Q: What does r2SCAN+rVV10 give for amorphous Si27.4Zn4.1P2.7O65.8 (remark: a learned potential made the glass; the cells have voids)?
A: The harmonic cV at 500 K is 0.903 J g⁻¹ K⁻¹ and the harmonic cV at 600 K is 0.962 J g⁻¹ K⁻¹.

Task: estimate the r2SCAN+rVV10 result for amorphous arsenic-tellurium-selenium (7 at.% As, 28 at.% Te and 65 at.% Se) (remark: a learned potential made the glass).
Answer: harmonic cV at 100 K 0.208 J g⁻¹ K⁻¹, harmonic cV at 150 K 0.237 J g⁻¹ K⁻¹, harmonic cV at 200 K 0.250 J g⁻¹ K⁻¹, harmonic cV at 250 K 0.257 J g⁻¹ K⁻¹, harmonic cV at 300 K 0.261 J g⁻¹ K⁻¹ and harmonic cV at 400 K 0.265 J g⁻¹ K⁻¹

Q: What does r2SCAN+rVV10 give for amorphous Si23.1La14.8O49.7N12.4 (remark: a learned potential made the glass)?
A: The harmonic cV at 100 K is 0.190 J g⁻¹ K⁻¹, the harmonic cV at 150 K is 0.280 J g⁻¹ K⁻¹, the harmonic cV at 200 K is 0.351 J g⁻¹ K⁻¹, the harmonic cV at 250 K is 0.409 J g⁻¹ K⁻¹, the harmonic cV at 300 K is 0.456 J g⁻¹ K⁻¹ and the harmonic cV at 400 K is 0.523 J g⁻¹ K⁻¹.

Q: What does r2SCAN+rVV10 give for amorphous Al20.3Y9.2Hf8.8O61.8 (remark: a learned potential made the glass)?
A: The harmonic cV at 500 K is 0.551 J g⁻¹ K⁻¹ and the harmonic cV at 600 K is 0.574 J g⁻¹ K⁻¹.

Q: What does r2SCAN meta-GGA give for amorphous iron-boron-carbon (62 at.% Fe, 31 at.% B and 7 at.% C) (remark: a learned potential made the glass)?
A: The harmonic cV at 100 K is 0.224 J g⁻¹ K⁻¹, the harmonic cV at 150 K is 0.340 J g⁻¹ K⁻¹, the harmonic cV at 200 K is 0.420 J g⁻¹ K⁻¹, the harmonic cV at 250 K is 0.475 J g⁻¹ K⁻¹, the harmonic cV at 300 K is 0.514 J g⁻¹ K⁻¹ and the harmonic cV at 400 K is 0.562 J g⁻¹ K⁻¹.

Q: What does r2SCAN+rVV10 give for amorphous Si19.4Al12.7La5.2O56.4N6.3 (remark: a learned potential made the glass)?
A: The harmonic cV at 500 K is 0.778 J g⁻¹ K⁻¹ and the harmonic cV at 600 K is 0.823 J g⁻¹ K⁻¹.

Q: What does r2SCAN+rVV10 give for amorphous Ga3S7 (remark: a learned potential made the glass)?
A: The harmonic cV at 500 K is 0.549 J g⁻¹ K⁻¹ and the harmonic cV at 600 K is 0.557 J g⁻¹ K⁻¹.

Q: What does r2SCAN+rVV10 give for amorphous Si25O62.5Pb12.5 (remark: a learned potential made the glass)?
A: The harmonic cV at 500 K is 0.479 J g⁻¹ K⁻¹ and the harmonic cV at 600 K is 0.504 J g⁻¹ K⁻¹.

Q: What does r2SCAN+rVV10 give for amorphous Zn37.5Ga10O52.5 (remark: a learned potential made the glass)?
A: The harmonic cV at 500 K is 0.569 J g⁻¹ K⁻¹ and the harmonic cV at 600 K is 0.585 J g⁻¹ K⁻¹.

Task: estimate the r2SCAN+rVV10 result for amorphous Si20B10Na10O60 (remark: a learned potential made the glass; the cells have voids).
Answer: harmonic cV at 500 K 1.05 J g⁻¹ K⁻¹ and harmonic cV at 600 K 1.12 J g⁻¹ K⁻¹

Q: What does r2SCAN+rVV10 give for amorphous antimony-tellurium-sulfur (16 at.% Sb, 57 at.% Te and 27 at.% S) (remark: a learned potential made the glass)?
A: The harmonic cV at 500 K is 0.243 J g⁻¹ K⁻¹ and the harmonic cV at 600 K is 0.245 J g⁻¹ K⁻¹.

Q: What does r2SCAN+rVV10 give for amorphous Sn11In10.6Al9.5Ga6.8O62.2 (remark: a learned potential made the glass)?
A: The harmonic cV at 100 K is 0.174 J g⁻¹ K⁻¹, the harmonic cV at 150 K is 0.263 J g⁻¹ K⁻¹, the harmonic cV at 200 K is 0.335 J g⁻¹ K⁻¹, the harmonic cV at 250 K is 0.391 J g⁻¹ K⁻¹, the harmonic cV at 300 K is 0.432 J g⁻¹ K⁻¹ and the harmonic cV at 400 K is 0.487 J g⁻¹ K⁻¹.

Task: estimate the r2SCAN+rVV10 result for amorphous La53Si30Ta17 oxide (remark: a learned potential made the glass).
Answer: harmonic cV at 500 K 0.435 J g⁻¹ K⁻¹ and harmonic cV at 600 K 0.451 J g⁻¹ K⁻¹

Q: What does r2SCAN+rVV10 give for amorphous B53Mg47 oxynitride with 32% N (remark: a learned potential made the glass)?
A: The harmonic cV at 500 K is 1.19 J g⁻¹ K⁻¹ and the harmonic cV at 600 K is 1.27 J g⁻¹ K⁻¹.

Task: estimate the r2SCAN+rVV10 result for amorphous Zn19.6In11.1Hf6.4Ga5.5O57.4 (remark: a learned potential made the glass).
Answer: harmonic cV at 100 K 0.182 J g⁻¹ K⁻¹, harmonic cV at 150 K 0.260 J g⁻¹ K⁻¹, harmonic cV at 200 K 0.320 J g⁻¹ K⁻¹, harmonic cV at 250 K 0.363 J g⁻¹ K⁻¹, harmonic cV at 300 K 0.394 J g⁻¹ K⁻¹ and harmonic cV at 400 K 0.432 J g⁻¹ K⁻¹

Q: What does r2SCAN+rVV10 give for amorphous Ga2O3 (remark: a learned potential made the glass)?
A: The harmonic cV at 500 K is 0.587 J g⁻¹ K⁻¹ and the harmonic cV at 600 K is 0.609 J g⁻¹ K⁻¹.

Q: What does r2SCAN+rVV10 give for amorphous Sn10.7In10.3Ga7.6W5.8O65.6 (remark: a learned potential made the glass)?
A: The harmonic cV at 100 K is 0.162 J g⁻¹ K⁻¹, the harmonic cV at 150 K is 0.236 J g⁻¹ K⁻¹, the harmonic cV at 200 K is 0.293 J g⁻¹ K⁻¹, the harmonic cV at 250 K is 0.336 J g⁻¹ K⁻¹, the harmonic cV at 300 K is 0.368 J g⁻¹ K⁻¹ and the harmonic cV at 400 K is 0.409 J g⁻¹ K⁻¹.

Q: What does r2SCAN+rVV10 give for amorphous Sn48Ge20In16Zn16 oxide (remark: a learned potential made the glass)?
A: The harmonic cV at 500 K is 0.476 J g⁻¹ K⁻¹ and the harmonic cV at 600 K is 0.492 J g⁻¹ K⁻¹.

Q: What does r2SCAN+rVV10 give for amorphous Ta20.2Al8.8Ba3.6O67.4 (remark: a learned potential made the glass)?
A: The harmonic cV at 100 K is 0.142 J g⁻¹ K⁻¹, the harmonic cV at 150 K is 0.208 J g⁻¹ K⁻¹, the harmonic cV at 200 K is 0.259 J g⁻¹ K⁻¹, the harmonic cV at 250 K is 0.300 J g⁻¹ K⁻¹, the harmonic cV at 300 K is 0.331 J g⁻¹ K⁻¹ and the harmonic cV at 400 K is 0.373 J g⁻¹ K⁻¹.

Q: What does r2SCAN+rVV10 give for amorphous Si63B37 oxynitride with 52% N (remark: a learned potential made the glass)?
A: The harmonic cV at 100 K is 0.211 J g⁻¹ K⁻¹, the harmonic cV at 150 K is 0.366 J g⁻¹ K⁻¹, the harmonic cV at 200 K is 0.510 J g⁻¹ K⁻¹, the harmonic cV at 250 K is 0.637 J g⁻¹ K⁻¹, the harmonic cV at 300 K is 0.748 J g⁻¹ K⁻¹ and the harmonic cV at 400 K is 0.921 J g⁻¹ K⁻¹.

Task: estimate the r2SCAN+rVV10 result for amorphous IGTO (Ga:In:Sn = 50:27:23) (remark: a learned potential made the glass).
Answer: harmonic cV at 500 K 0.490 J g⁻¹ K⁻¹ and harmonic cV at 600 K 0.506 J g⁻¹ K⁻¹

Task: estimate the r2SCAN+rVV10 result for amorphous B18.9Si13.6Al3Ca2.3O62.3 (remark: a learned potential made the glass).
Answer: harmonic cV at 100 K 0.301 J g⁻¹ K⁻¹, harmonic cV at 150 K 0.453 J g⁻¹ K⁻¹, harmonic cV at 200 K 0.584 J g⁻¹ K⁻¹, harmonic cV at 250 K 0.699 J g⁻¹ K⁻¹, harmonic cV at 300 K 0.797 J g⁻¹ K⁻¹ and harmonic cV at 400 K 0.954 J g⁻¹ K⁻¹

Q: What does r2SCAN+rVV10 give for amorphous B19.4Ti9.5Al9.1O61.9 (remark: a learned potential made the glass)?
A: The harmonic cV at 500 K is 1.02 J g⁻¹ K⁻¹ and the harmonic cV at 600 K is 1.09 J g⁻¹ K⁻¹.

Task: estimate the r2SCAN+rVV10 result for amorphous Zr60Y40 oxide (remark: a learned potential made the glass).
Answer: harmonic cV at 500 K 0.530 J g⁻¹ K⁻¹ and harmonic cV at 600 K 0.546 J g⁻¹ K⁻¹

Q: What does r2SCAN+rVV10 give for amorphous Al29.6Hf9.9O53.3N7.3 (remark: a learned potential made the glass)?
A: The harmonic cV at 500 K is 0.599 J g⁻¹ K⁻¹ and the harmonic cV at 600 K is 0.628 J g⁻¹ K⁻¹.

Q: What does r2SCAN+rVV10 give for amorphous Si32.1Al8.5O23.7N35.6 (remark: a learned potential made the glass)?
A: The harmonic cV at 100 K is 0.189 J g⁻¹ K⁻¹, the harmonic cV at 150 K is 0.345 J g⁻¹ K⁻¹, the harmonic cV at 200 K is 0.486 J g⁻¹ K⁻¹, the harmonic cV at 250 K is 0.609 J g⁻¹ K⁻¹, the harmonic cV at 300 K is 0.713 J g⁻¹ K⁻¹ and the harmonic cV at 400 K is 0.867 J g⁻¹ K⁻¹.

Q: What does r2SCAN meta-GGA give for amorphous Mo72B28 (remark: a learned potential made the glass)?
A: The harmonic cV at 500 K is 0.323 J g⁻¹ K⁻¹ and the harmonic cV at 600 K is 0.329 J g⁻¹ K⁻¹.

Q: What does r2SCAN+rVV10 give for amorphous SiC0.282 (2.515 g/cc) (remark: a learned potential made the glass)?
A: The harmonic cV at 100 K is 0.247 J g⁻¹ K⁻¹, the harmonic cV at 150 K is 0.419 J g⁻¹ K⁻¹, the harmonic cV at 200 K is 0.556 J g⁻¹ K⁻¹, the harmonic cV at 250 K is 0.660 J g⁻¹ K⁻¹, the harmonic cV at 300 K is 0.736 J g⁻¹ K⁻¹ and the harmonic cV at 400 K is 0.834 J g⁻¹ K⁻¹.

Q: What does r2SCAN+rVV10 give for an amorphous solid of 80.0% TeO2, 10.0% Li2O, 10.0% Nb2O5 by moles (remark: a learned potential made the glass)?
A: The harmonic cV at 100 K is 0.196 J g⁻¹ K⁻¹, the harmonic cV at 150 K is 0.277 J g⁻¹ K⁻¹, the harmonic cV at 200 K is 0.338 J g⁻¹ K⁻¹, the harmonic cV at 250 K is 0.383 J g⁻¹ K⁻¹, the harmonic cV at 300 K is 0.417 J g⁻¹ K⁻¹ and the harmonic cV at 400 K is 0.460 J g⁻¹ K⁻¹.

Task: estimate the r2SCAN meta-GGA result for amorphous iron-tantalum-silicon-phosphorus (72 at.% Fe, 7 at.% Ta, 14 at.% Si and 7 at.% P) (remark: a learned potential made the glass; some cells are partly ordered).
Answer: harmonic cV at 100 K 0.216 J g⁻¹ K⁻¹, harmonic cV at 150 K 0.297 J g⁻¹ K⁻¹, harmonic cV at 200 K 0.342 J g⁻¹ K⁻¹, harmonic cV at 250 K 0.367 J g⁻¹ K⁻¹, harmonic cV at 300 K 0.382 J g⁻¹ K⁻¹ and harmonic cV at 400 K 0.399 J g⁻¹ K⁻¹

Task: estimate the r2SCAN+rVV10 result for amorphous Sr14.1Ta11.2Zr10.8O63.8 (remark: a learned potential made the glass).
Answer: harmonic cV at 500 K 0.426 J g⁻¹ K⁻¹ and harmonic cV at 600 K 0.439 J g⁻¹ K⁻¹

Q: What does r2SCAN+rVV10 give for glassy ZrTiHfOx (Zr:Ti:Hf = 51:39:10) (remark: a learned potential made the glass)?
A: The harmonic cV at 100 K is 0.179 J g⁻¹ K⁻¹, the harmonic cV at 150 K is 0.287 J g⁻¹ K⁻¹, the harmonic cV at 200 K is 0.373 J g⁻¹ K⁻¹, the harmonic cV at 250 K is 0.437 J g⁻¹ K⁻¹, the harmonic cV at 300 K is 0.483 J g⁻¹ K⁻¹ and the harmonic cV at 400 K is 0.543 J g⁻¹ K⁻¹.